{"formula": "GdMnCl6", "sg": "C2", "case": "155Gd Mössbauer spectrum", "xc": "r2SCAN+rVV10", "Gd Mössbauer isomer shift with respect to a source in SmPd3 [mm/s]": 0.51, "signed quadrupole coupling constant (QCC) of Gd [mm/s]": 3.53, "electric field gradient Vzz at Gd [×10²¹ V/m²]": 8.02, "EFG asymmetry parameter η at the Gd site": 0.24}